Calculated properties

tetragonal Hf5Zn3 (P4/mmm, tetragonal), (110) face, 11.3 Å film by WC (remark: doubtful: it includes the strain energy of another functional's geometry) → surface energy per unit area 2.2 J/m2
tetragonal Fe5Co3Pt2 (P4/mmm, tetragonal), (110) face, 7.7 Å film by HISS → total magnetic moment per atom 2.2 μ_B/atom
tetragonal Sr3CaZr4O12 (P-42m, tetragonal) by TM → enthalpy of formation -3.4 eV/atom
BaMgIn3Ga (P3m1) by DFT-LDA → calculated bandgap 0.0 eV
BaLa2FeS5 (I4/mcm), Sb substituting for Fe, 1 in 4 by HSEsol → total spin magnetic moment of the cell 11 Bohr magnetons, maximum local spin moment 3.388 Bohr magnetons
cubic AgTlGeF6 (F-43m, cubic) by HSE → calculated maximum bandgap in the neighbourhood of the Fermi energy 5.046 eV, calculated energy of the lowest unoccupied state relative to the highest occupied state 5.046 eV
Au7Ag2 (P-31m), neutral Ar interstitial, 27-atom cell, Au-rich by GGA-PBEsol → formation energy E_f 9.0 eV
monoclinic Pb4SSeTe2 (P2/m, monoclinic), neutral antisite sulfur on the tellurium sublattice (site 2 of 2), 32-atom cell, from the pure elements by GGA-PBEsol → formation energy E_f -0.2 eV
W2BC2 (Imm2) by GGA-PBEsol → mean density of states in a window of roughly ±0.4 eV centred on E_F 0.413 states/eV per atom
WMoSSe3, 2D sheet by r²SCAN+D3(BJ)-ATM (remark: doubtful) → IP 5.7 eV
orthorhombic Ti7VMo4Co4 (Immm, orthorhombic), close pair by HSE (remark: doubtful: it includes the strain energy of another functional's geometry) → pair interaction energy (negative = attractive) 0.055 eV
orthorhombic Sc4P3S (Cmmm, orthorhombic) by LAK → mean density of states in a window of roughly ±0.4 eV centred on E_F 0.231 states/eV per atom
InGaSeTe (P63mc), sheet, 1 layer by HSE06+BSE → binding energy of the lowest Q = 0 exciton 0.473 eV, first bright exciton energy E_X 2.113 eV
tetragonal FeCo3Ga4 (P4/mmm, tetragonal), tin replacing gallium (next to 4 Co and 4 Fe), 1 in 16 by r²SCAN (remark: doubtful) → substitution energy 1.1 eV
trigonal NiBiTe (P3m1, trigonal), (11-20) face, 4.0 Å film by SG4 (remark: doubtful) → mean density of states in a window of roughly ±0.2 eV centred on E_F 0.896 states/eV per atom
Hf8CN7 (P2/m), neutral N vacancy (site 4 of 5), 32-atom cell by r²SCAN → mean radial displacement of the defect's first coordination shell (positive outward) 0.028 Å, maximum atomic displacement in the host lattice 0.066 Å
tetragonal YCu4Al2 (I4/mmm, tetragonal), gold replacing copper, 1 in 16 by HSE → mean density of states in a window of roughly ±0.4 eV centred on E_F 0.304 states/eV per atom
monoclinic WAs2 (C2/m, monoclinic) by HSE → mean density of states in a window of roughly ±0.4 eV centred on E_F 0.280 states/eV per atom
C15 LaCo2 by r²SCAN+rVV10 → mean density of states in a window of roughly ±0.4 eV centred on E_F 0.913 states/eV per atom, spin polarization near the Fermi level -47.50 %, maximum local spin moment 1.153 Bohr magnetons
trigonal La2Pd6B (P-3m1, trigonal), neutral boron self-interstitial, 27-atom cell by HISS → mean density of states in a window of roughly ±0.4 eV centred on E_F 0.190 states/eV per atom
monoclinic ordered In0.5Al0.5Se (C2/c, monoclinic), (001) face, 9.8 Å film by GGA-PBEsol → surface energy per unit area 0.5 J/m2
tetragonal La3Zn2 (I4/mmm, tetragonal), hafnium replacing lanthanum (13-fold site), 1 in 15 by optB88-vdW → mean density of states in a window of roughly ±0.4 eV centred on E_F 0.930 states/eV per atom
rhombohedral RbLaTl2I6 (R3, rhombohedral) by HSE → calculated maximum bandgap in the neighbourhood of the Fermi energy 3.956 eV, calculated energy of the lowest unoccupied state relative to the highest occupied state 3.956 eV
rhombohedral SmTlS2 (R-3m, rhombohedral), (11-20) face, 4.1 Å film by SevenNet-0 (machine-learned potential) → surface energy per unit area 0.5 J/m2